{"formula": "the gas-phase dissociative electron attachment e⁻ + Co(vtms)(CO)2(NO) → Co(vtms)(CO)2⁻ + NO", "case": "vtms: vinyltrimethylsilane", "xc": "r2SCAN-D4//ωB97X-D3(BJ)", "remark": "not checked against measurements; the double hybrid and the other functionals disagree", "Eth (thermochemical, 0 K) [eV]": 0.11}